compound & space group & case & theory & remark & result \\
\hline
pristine Co(0001) surface & - & removal of one surface atom as Co(g), 0.63 nm² cell & rev-vdW-DF2//r2SCAN+rVV10 & not checked against measurements; an upper bound & removal energy (at the easiest site found, with any ligands taken from the surface) 6.49 eV \\
O vacancy with added N near the amorphous La2O3/amorphous SiO2 interface & - & 0.5 Å into the amorphous La2O3 from interface 1 & HSE06 & one site in one model; this method missed its lab check & transition level above valence band of amorphous La2O3 (+1/-1) 2.00 eV \\
pristine anatase TiO2(101) & - & N atom (in C6H14N; bonded to 2 C, and to Ti of the surface) of the adsorbed product of the step SiH3* → SiH2* + H* (earlier: SiH3(NiPr2) dissociates at its bond to NiPr2), coverage 0.86 per nm² & HSE06 ΔSCF on r2SCAN+rVV10 geometries & its lab check passed, but had no case like this; the product may have lower forms & core-level N 1s binding energy (from the vacuum level of the adsorbate-free surface, calibrated to one measured line) 402.75 eV \\
C & Fd-3m & Ge on C's site next to interstitial C, in its lowest form at each charge & HSE06 & - & relaxation volume (charge +1, Fermi level at the valence band top) 20.9 Å³; relaxation volume (charge +1, Fermi level at the conduction band bottom) 21.8 Å³; slope of the formation energy with tensile biaxial strain in the (001) plane (charge +1, Fermi level at the valence band top, minimum over orientations) -1284 meV/%; slope of the formation energy with tensile biaxial strain in the (001) plane (charge +1, Fermi level at the valence band top, maximum over orientations) -756 meV/%; slope of the formation energy with tensile strain under uniaxial stress along [110] (charge +1, Fermi level at the valence band top, minimum over orientations) -654 meV/%; slope of the formation energy with tensile strain under uniaxial stress along [110] (charge +1, Fermi level at the valence band top, maximum over orientations) -329 meV/% \\
gaseous Fe(CO)4(NMe3) & - & name: tetracarbonyl(trimethylamine)iron & binary-encounter-Bethe (BEB) theory on Hartree-Fock orbitals with an ωB97M-V threshold & not checked against measurements; its ionization threshold is unsure & total electron-impact ionization cross section at 8 eV 0.194 Å²; total electron-impact ionization cross section at 10 eV 0.682 Å²; total electron-impact ionization cross section at 12 eV 1.12 Å²; total electron-impact ionization cross section at 15 eV 2.00 Å²; total electron-impact ionization cross section at 20 eV 5.41 Å²; total electron-impact ionization cross section at 30 eV 12.8 Å² \\
otherwise unpassivated GaN(10-10) surface & - & reaction OH* + H* → O* + H2(g) (elimination from an adsorbed fragment; the group's H leaves with the other site's H, and its O atom bonds to that site) at two bonded surface atoms (Ga-OH and N-H), 1.32 nm² cell & HSE06-D3(BJ)//r2SCAN+rVV10 & not checked against measurements & activation barrier 4.90 eV; reverse barrier (from an intermediate) 0.77 eV \\
(-111)-oriented monoclinic HfO2 after surface hydroxylation (2.3 × 10¹⁴ terminal and 2.3 × 10¹⁴ bridging OH groups/cm²) & - & C atom (bonded to 3 H and C; 1.6 Å above the adsorbate-free surface's top heavy atom) of intact adsorbed Hf(NEt2)4, coverage 0.57 per nm² & PBEsol ΔSCF on r2SCAN+rVV10 geometries & its lab check passed, but had no case like this; at best metastable, as a reacted form is lower & core-level C 1s binding energy (from the vacuum level of the adsorbate-free surface, calibrated to one measured line) 289.70 eV \\
reaction Cu(dmap)2* → Cu(CH3N(CH3)CH2CH(CH2)O)(dmap)* + H* on Al-terminated θ-CuAl2(001) precovered with 2.7 CH3CH(CH2)CH3 per nm² & - & 1.83 nm² cell, dmap: 1-dimethylamino-2-propoxide & RPBE//rev-vdW-DF2 & the surface itself rearranges; the layer rearranges into a higher form than its reference, and a lower one may exist; the search may have missed a lower arrangement of the layer; it binds differently on the clean surface & energy of the transition state less that on the clean surface, both relative to the gas 2.61 eV \\
6-atom zinc cluster adsorbed on θ-TaN(0001) whose next N sites are all filled by NH & - & lowest form found, unreacted with the surface & PBEsol & the same calculation in r2SCAN+rVV10 missed its lab check; includes a change of depth between the clusters; a larger cell may hold a lower, longer shape; an idealized termination & energy to split into adsorbed clusters of 4 and 2 atoms 1.62 eV \\
InGaZnO4 (amorphous) & - & Ga atom (bonded to 4 O; 3.65 Å from the defect) at an O vacancy with one H 2.3 Å away (charge -1; as H on metal; the missing O was bonded to 3 In and 1 Ga; the metals nearest to the vacant site are In at 1.9 Å, In at 1.9 Å, Ga at 2.1 Å, In at 2.6 Å and Ga at 3.6 Å) & r2SCAN & not checked against measurements; a learned potential made the glass; it may ionize in a larger cell; metals trap two of the electrons, and in HSE06 such forms are almost never as stable as charge +1; without the cell's charged background, about 0.2 eV higher per unit of positive charge; with the core hole its sign may differ & initial-state Ga 1s binding-energy shift (relative to its element's mean in the defect-free film) 0.10 eV; initial-state Ga 1s binding-energy shift (relative to the same atom without the defect) 0.20 eV \\
wurtzite ZnO(0001) film sandwiched between N-terminated VN(111) electrodes under short-circuit conditions & - & 8 cation planes thick, rock-salt VN strained to fit the film, abrupt single-domain model, planes counted from the interface that the polarization points away from & r2SCAN+rVV10 & not checked against measurements; an electrode reconstructed & density of states at the Fermi level in cation plane 7 0.0038 per eV per cation; density of states at the Fermi level in cation plane 8 0.021 per eV per cation \\
OH-terminated β-Ga2O3(010) (5.8 terminal and 5.8 bridging groups per nm²) with 5.8 HF adsorbed per nm² & - & 1.37 nm² cell & r2SCAN+rVV10 & the starting surface has a lower form & mean Bader charge before the modification (lifted surface O bonded to 1 H of the added atoms) -1.26 e; mean Bader charge after the modification (lifted surface O bonded to 1 H of the added atoms) -1.21 e \\
Ge & - & phosphorus–vacancy pair (V(Ge)–P(Ge)), at the measured lattice, charge -2, spin 1/2, about Cs symmetry, nucleus: Ge with 4 Ge at 2.46 to 2.53 Å, 2.53 Å from the atom with the most spin, mean of 2 alike & r2SCAN on HSE06 geometries & probably depends on the cell's size; sensitive to the k-mesh; the isotropic part lacks core polarization & isotropic ⁷³Ge hyperfine coupling a -27.9 MHz; axial ⁷³Ge hyperfine coupling b (A∥ = a + 2b) -3.40 MHz \\
Al-Zr compound Al3Zr & I4/mmm, No. 139 & randomly distributed C interstitials, D023 structure, 5.8 per 100 lattice sites & PBEsol & - & typical distance from C to the nearest C 4.06 Å; typical distance from C to the nearest Zr 2.19 Å; typical distance from C to the nearest Al 2.00 Å; typical distance from Zr to the nearest Zr 3.99 Å; typical distance from Zr to the nearest Al 2.82 Å; typical distance from Al to the nearest Al 2.80 Å \\
thermal ALD of HfSi on Si-terminated HfSi(210) (axes b < c < a) from Hf(N(CH3)2)3Cp, then Si2Cl6, then H2 & - & doses: 10 Pa for 2 s then 100 Pa for 10 s then 100 Pa for 10 s, with 5 s purges & a mean-field microkinetic model on RPBE//rev-vdW-DF2 (worse than guessing on published processes) & this model missed its lab check; the model has no sink for the precursor's carbon, so any that stays limits growth; some by-products' volatility is assumed; no growth of HfSi; that may be false, as this functional puts deposition too far uphill & net Hf growth per cycle (100 °C) 0.00 atoms/nm²; net Si growth per cycle (100 °C) 0.00 atoms/nm²; net Hf growth per cycle (200 °C) 0.00 atoms/nm²; net Si growth per cycle (200 °C) 0.00 atoms/nm²; net Hf growth per cycle (300 °C) 0.00 atoms/nm²; net Si growth per cycle (300 °C) 0.00 atoms/nm² \\
outward diffusion of F at the Pd(111) surface & - & the most weakly bound atom of an adsorbed layer of 10.1 F atoms/nm² (6 per cell), with the others left on the surface, from its most stable site up to 2.15 Å deep to that on the surface & rev-vdW-DF2 & not checked against measurements; a host atom moved far off its site; metastable, as a structure with a displaced host atom lies lower; the saddle leads to a state with a displaced host atom; not the effective barrier, as the route passes a lower minimum that would trap the atom & energy of the saddle point relative to the starting site (without zero-point energy) 0.06 eV \\